{"formula": "Nb3Pd", "case": "slab model of the (010) surface, approx. thickness: 9 Å, orientation: {110} (parent cubic basis)", "xc": "DFT-PBEsol", "calculated band gap [eV]": 0.0}
{"formula": "Ge2Bi3SbTe8", "sg": "Pm", "xc": "r2SCAN+rVV10", "formation energy [eV per atom]": -0.2}
{"formula": "In3GaAlSb5", "sg": "Imm2", "case": "(100) surface, 4.5 Å film", "xc": "HISS", "ionization energy [eV]": 5.4}
{"formula": "In2PAs", "sg": "Pm", "xc": "DFT-PBEsol", "calculated gap between filled and empty levels [eV]": 0.048}
{"formula": "Zr5In3(110) surface", "sg": "Fmmm, no. 69", "case": "slab thickness = 12.7 Å", "xc": "DFT-r2SCAN", "surface energy [J/m²]": 1.4}
{"formula": "C14 Laves phase KAg2(10-10) surface", "case": "slab thickness = 14.9 Å", "xc": "vdW-DF3-opt2", "calculated band gap [eV]": 0.0}
{"formula": "Ni8Te", "sg": "I4/mmm", "case": "(001) surface, 5.4 Å film", "xc": "PBEsol+DMFT", "largest lasting moment of a d shell in the paramagnet [μB]": 0.539, "largest instantaneous moment of a d shell [μB]": 1.028, "mass enhancement of the quasiparticles": 3.149}
{"formula": "NpOSe", "sg": "P4/nmm, no. 129", "case": "S at the Se position, substituted fraction x = 1/8", "xc": "DFT-HSE06", "remark": "doubtful: it includes the strain energy of another functional's geometry", "substitution energy [eV]": -4.0}
{"formula": "GeC", "sg": "P4_2/mnm, no. 136", "xc": "DFT-HSE06", "calculated band gap [eV]": 3.0}
{"formula": "K3ReH6", "sg": "Fm-3m, no. 225", "case": "Sr at the K position (6-fold site), substituted fraction x = 1/12", "xc": "DFT-r2SCAN", "net spin moment of the cell [μB]": 7, "largest spin moment on one atom [μB]": 1.869}
{"formula": "Ge4Si5C3", "sg": "P3m1", "case": "neutral Ge-on-C antisite (site 2 of 3), 36-atom cell, from the pure elements", "xc": "SCAN", "remark": "doubtful: it includes the strain energy of another functional's geometry", "formation energy [eV]": -1.1}
{"formula": "CoGaGe", "sg": "F-43m, no. 216", "xc": "DFT-PBEsol", "elastic constant C44 [GPa]": 50.02, "Poisson's ratio (Hill average)": 0.355, "longitudinal speed of sound in a polycrystal [km/s]": 5.082, "transverse speed of sound in a polycrystal [km/s]": 2.411, "elastic Debye temperature [K]": 331.9}
{"formula": "Li3AgLu4Te8", "sg": "P-3m1, no. 164", "xc": "PBEsol0", "remark": "doubtful: it includes the strain energy of another functional's geometry", "energy of mixing from LiLuTe2 and AgLuTe2 in the P-3m1 structure [meV/atom]": 0.835}
{"formula": "ordered Sr0.5Ca0.5I2", "sg": "P2/m, no. 10", "case": "Te at the I position (next to 1 Ca and 2 Sr), substituted fraction x = 1/16", "xc": "PBEsol+SOC", "remark": "doubtful: the moment doesn't fit the electron count, so bands are partly filled on this k-mesh", "net spin moment of the cell [μB]": 0.724, "largest spin moment on one atom [μB]": 0.267, "largest orbital moment on one atom, in size [μB]": 0.113}
{"formula": "Rh2NiGe", "sg": "Fm-3m, no. 225", "xc": "MACE-MPA-0 (machine-learned potential)", "volume [Å³ per atom]": 13}
{"formula": "Cd2HgS2Se(100) surface", "sg": "Cmc2_1, no. 36", "case": "slab thickness = 12.6 Å", "xc": "DFT-r2SCAN", "calculated smallest direct gap [eV]": 1.448}
{"formula": "NiCu3", "sg": "C2/m, no. 12", "case": "neutral Cu-site vacancy (site 3 of 3), 32-atom simulation cell, Cu-rich chemical potentials", "xc": "DFT-PBEsol", "remark": "doubtful: it relaxed to a cell whose proportions differ from the given one's by over 8%", "formation energy [eV]": 1.5}
{"formula": "Pt2NiZn", "sg": "P4/mmm, no. 123", "case": "Co at the Ni position, substituted fraction x = 1/8", "xc": "DFT-r2SCAN", "lattice constant a [Å]": 3.932, "lattice constant c [Å]": 3.537, "mean distance from the doped site to its 12 nearest neighbours [Å]": 2.703, "change in volume per atom [%]": 1.131}
{"formula": "ordered Sn0.5Ge0.25Si0.25", "sg": "P-3m1, no. 164", "xc": "DFT-PBEsol", "density of states within about 0.4 eV of the Fermi level [states/eV per atom]": 0.267}
{"formula": "HfRhNiZn(100) surface", "sg": "I-4m2, no. 119", "case": "slab thickness = 8.1 Å", "xc": "DFT-PBEsol", "surface energy [J/m²]": 2.1}
{"formula": "φ-AgIn2(100) surface", "sg": "I4/mcm, no. 140", "case": "slab thickness = 13.6 Å", "xc": "DFT-PBEsol", "density of states within about 0.2 eV of the Fermi level [states/eV per atom]": 0.441}
{"formula": "LaZrGe", "sg": "P4/nmm", "xc": "DFT-PBEsol", "density of states within about 0.4 eV of the Fermi level [states/eV per atom]": 1.202}
{"formula": "In6AlP7", "sg": "Cm, no. 8", "case": "neutral P-site vacancy (site 4 of 4), 28-site supercell, all Δμ = 0 relative to the elemental phases", "xc": "DFT-PBEsol", "formation energy [eV]": 3.0}
{"formula": "HfSeTe", "case": "neutral Hf-site vacancy (next to 4 Se and 2 Te) in a sheet, 27-atom host supercell", "xc": "DFT-PBEsol", "remark": "doubtful", "electron affinity [eV]": 4.6}
{"formula": "γ-Nb4N3", "case": "Cl at the N position (site 1 of 2), substituted fraction x = 1/15", "xc": "DFT-r2SCAN", "substitution energy [eV]": 3.9}
{"formula": "CdHfF6(001) surface", "sg": "Fm-3m, no. 225", "case": "slab thickness = 4.2 Å", "xc": "DFT-r2SCAN", "ionization energy [eV]": 9.5}
{"formula": "PdPt3Te3Se5", "sg": "R3, no. 146", "xc": "DFT-r2SCAN", "remark": "doubtful: differences from other cells or methods may come from unequal k-meshes, smearings or other settings", "shear modulus (Hill average) [GPa]": 27.90, "Young's modulus (Hill average) [GPa]": 76.59}
{"formula": "FePt", "sg": "C2/m", "case": "(100) surface, 17.3 Å film", "xc": "MEAM (force field)", "surface energy [J/m²]": 2.3}
{"formula": "InPS3Se", "sg": "P1", "xc": "TM", "calculated widest gap near the Fermi level [eV]": 2.414, "calculated gap between filled and empty levels [eV]": 2.414}
{"formula": "SbAsO3", "case": "neutral Sb-site vacancy in a sheet, 30-atom host supercell", "xc": "DFT (LDA)", "remark": "doubtful", "electron affinity [eV]": 5.9}
{"formula": "Ba4Ag2Ga", "sg": "R-3m", "case": "neutral Ba vacancy (13-fold site), 28-atom cell, from the pure elements", "xc": "DFT-PBEsol", "formation energy [eV]": 1.8}
{"formula": "Au2Zn2In", "sg": "I4/mmm, no. 139", "case": "Pb at the In position, substituted fraction x = 1/5", "xc": "PET-OMAD-S (machine-learned potential)", "substitution energy [eV]": 0.0}